{"compound": "orthorhombic Mg₂ZnAl", "space_group": "Amm2, no. 38", "method": "HSEsol", "calculated VBM–CBM gap [eV]": 0.00}
{"compound": "Cs2PbF6", "space_group": "Fm-3m", "method": "G0W0+BSE", "EB of the lowest-lying direct exciton [eV]": 3.088, "energy of the lowest optically active exciton [eV]": 5.638, "n(589 nm) with excitonic effects": 1.499}
{"compound": "trigonal Sn₂Pt₃S₅Se₅", "space_group": "P3m1, no. 156", "method": "rev-vdW-DF2", "atomic volume [Å^3/atom]": 21.5}
{"compound": "monoclinic NaNCO", "space_group": "Cm, no. 8", "system": "in the unit cell of AgNCO", "method": "LDA+U", "calculated smallest valence-to-conduction band gap at the same k-point [eV]": 4.316}
{"compound": "PtZn2Ge", "space_group": "P63/mmc", "system": "+3% biaxial strain in the (0001) plane, other dimensions held", "method": "DFT (r2SCAN)", "average nearest-neighbor distance ⟨dNN⟩ [Å]": 2.585, "minimum first-shell distance around Zn [Å]": 2.616, "longest Zn–X distance (X = first-shell neighbor) [Å]": 2.897}
{"compound": "tetragonal carbon diselenide", "space_group": "P4₂/mnm, no. 136", "system": "pressure: 2 GPa", "method": "HSE06+D3", "atomic volume [Å^3/atom]": 26.5}
{"compound": "ZrPt2", "space_group": "Immm", "method": "DFT (PBEsol)", "formation energy from the elements [eV atom⁻¹]": -0.99}
{"compound": "monoclinic FrK₂AgAu₂Bi₂", "space_group": "C2/m, no. 12", "method": "hybrid DFT (HSE06)", "formation energy from the elements [eV atom⁻¹]": -0.40}
{"compound": "hexagonal CaAgBi", "space_group": "P6₃mc, no. 186", "system": "pressure: 4 GPa", "method": "vdW-DF3-opt2", "atomic volume [Å^3/atom]": 24.4}
{"compound": "Ba3SrPo4", "space_group": "Pm-3m", "method": "vdW-DF-C09", "atomic volume [Å^3/atom]": 42.9}
{"compound": "Ba2MnZnO2SeS", "space_group": "P3m1", "system": "spins ferromagnetic", "method": "DFT (r2SCAN)", "remark": "doubtful", "calculated VBM–CBM gap [eV]": 1.04}
{"compound": "Ti3Pt3Ge2Si", "space_group": "Imm2", "system": "+0.8% biaxial strain in the (001) plane", "method": "MACE-MPA-0 (machine-learned potential)", "E_strain [meV atom⁻¹]": 1.378, "average of the two in-plane principal stresses (tension taken as positive) [GPa]": 1.553}